cubic Mo3Si (Pm-3n), dissolved Li, element-rich limits at μi = μi(pure element) or where a vacancy formation energy reaches zero, other compounds neglected by PBEsol on r2SCAN geometries (remark: the same calculation in r2SCAN missed its lab check) -> activation energy for Mo-vacancy-mediated diffusion at equilibrium under Mo-rich conditions, referenced to the most stable site 5.06 eV, Q (V_Mo mechanism, equilibrium, Si-rich, from the most stable site) 4.06 eV
amorphous Si2N2O surface bearing 1.7 NH2, 3.4 OH and 3.4 NH nm⁻², C atom (bonded to 3 H and N; one of 8 alike) of intact adsorbed Hf(NMe2)4, areal coverage of 0.85 per square nanometer by r2SCAN ΔSCF on r2SCAN+rVV10 geometries (remark: its lab check passed, but had no case like this; one small patch, and a learned potential made the glass; the surface is metastable, as it has a lower form) -> C 1s binding energy (referenced to the vacuum level of the adsorbate-free surface, calibrated to one measured line) 290.51 eV
alpha-cristobalite SiO2 (101) surface carrying 4.9 × 10¹⁴ single silanols/cm², band of the B-O stretch of OH bonded to B and Hf (mixed with the Si-O stretch of O bonded to B and Si; one mode per cell) at the reacting site after the step B-O-H* + HfCl4 → B-O-HfCl3* + HCl (earlier: BCl3 binds at O-H and loses Cl as HCl, then H2O replaces the grafted group's Cl with OH, releasing HCl (twice)), 1.6 nm² per periodic cell by rev-vdW-DF2 (remark: such values missed their lab check in r2SCAN+rVV10; the product may have lower forms) -> harmonic frequency 770 cm^-1
cubic Al2Au (Fm-3m), vacancy–oxygen complex (V_Al–O_i) by PBEsol + defect scattering theory (remark: not checked against measurements; a host atom left its site as it relaxed; spin-orbit coupling would change it; only metastable, as the same atoms are lower as a pair) -> Δρ0/c in the dilute limit 17.4 μΩ cm per at.%
beta-Ga2O3 (C2/m), Be on Ga's site next to Li on Ga's site, charge 0, spin 1/2, on the Ga site with 4 O at a mean 1.84 Å and the Ga site with 4 O at a mean 1.84 Å, about C1 symmetry, nucleus: O with 2 Ga at 1.87 to 1.96 Å and 1 Li at 1.93 Å, with the most spin by DD-PBE0 on HSE06 geometries -> a_iso(¹⁷O) -78.1 MHz, ¹⁷O anisotropic HFCC A_aniso (A∥ = A_iso + 2A_aniso) -105 MHz, oxygen-17 quadrupole coupling constant (QCC) -9.20 MHz, N↑ − N↓ in the atom's Voronoi cell 0.664 electrons
metathesis reaction CuCl + Ga(CH3)3 → Cu(CH3) + Ga(CH3)2Cl in the gas phase by ωB97X-D3(BJ) -> distance between the Cu and Cl atoms of the reacting bond in the first reactant 2.08 angstrom, first-reactant Mayer bond order for the Cu–Cl bond that undergoes reaction 0.94, Cu partial charge in the first reactant (Hirshfeld scheme) 0.42 e, R_Ga–C (reacting bond in reactant 2) 1.97 angstrom, BO_Mayer(Ga–C) of the reacting bond in reactant 2 1.03, Hirshfeld charge on Ga in the second reactant 0.52 e
reaction Mo(CH2CHCH2)Cp(CO)2* → Mo(cyclo[CCHCHCHCH])(CH2CHCH2)(CO)2* + H* on Mo(110) precovered with 9.1 CO per nm², slab cell with a surface area of 1.75 nm² by harmonic transition-state theory on RPBE//rev-vdW-DF2 (remark: the barrier may be far too high, as the path may not begin at the reactant's lowest pose; may be too fast, as any rise to the separated fragments isn't counted; the reactant is unbound in this method, so this means little) -> log10 of the rate constant of the forward reaction in s⁻¹ at 200 °C -13.1, log10 of the rate constant of the forward reaction in s⁻¹ at 300 °C -8.3, log10 of the rate constant of the forward reaction in s⁻¹ at 400 °C -5.0
ZrO2:(Y,Nb) in the polar Pca2₁ phase, on 6.25% and 6.25% of cation sites respectively, on a (001) polar-phase template at +2% epitaxial strain, in its own energetically favored orientation, one Zr28Y2Nb2O64 quasirandom configuration by r2SCAN+rVV10 -> effective number of nearest neighbors of O 3.3, average bond length lav of O 2.146 angstrom